First-principles data

- Ir (space group Fm-3m), (223) surface, unreconstructed, vicinal to (111): LDA on rescaled PBEsol geometries (remark: not checked against measurements) vacuum work function 5.7 eV [experimental value: Ir (fcc, Fm-3m): work function 5.27 eV (298 K)]